DFT results

| Compound | Case | Functional | Remark | Rise of the F (at 6.87 fs) [Å] | Rise of the F (at 14.92 fs) [Å] | Rise of the F (at 22.86 fs) [Å] | Rise of the F (at 34.17 fs) [Å] | Rise of the F (at 47.46 fs) [Å] | Rise of the F (at 59.46 fs) [Å] |
|---|---|---|---|---|---|---|---|---|---|
| clean Al(110) + 1.1 F/nm² | recoil ejection of F from the surface, one trajectory with 6.581 eV imparted along the outward normal to the topmost atom, F, held to the surface by 1 F-Al bond, 0.90 nm² surface cell at 0 K | r2SCAN molecular dynamics | the fragment may still share charge with the slab where its flight was stopped | 0.54 | 1.07 | 1.51 | 2.04 | 2.58 | 3.02 |